Calculated properties

Task: estimate the r2SCAN shifted to the HSE06 gap with spin–orbit coupling result for CsPaB₂O₆ (Pmn2₁).
Answer: onset of direct absorption at 1 per μm 5.27 eV, computed onset above band gap 0.39 eV, onset of direct absorption at 10 per μm 6.00 eV, direct absorption at 589 nm 0.00 per μm and efficiency of an ideal solar cell 0.5 μm thick by direct absorption 0.0 %

Q: What does r2SCAN+rVV10 shifted to the HSE06 gap give for Fr2SnBrCl5 (I4mm)?
A: The onset of direct absorption at 1 per μm is 3.86 eV, the computed onset above band gap is 0.40 eV, the onset of direct absorption at 10 per μm is 4.85 eV, the direct absorption at 589 nm is 0.00 per μm and the efficiency of an ideal solar cell 0.5 μm thick by direct absorption is 0.5 %.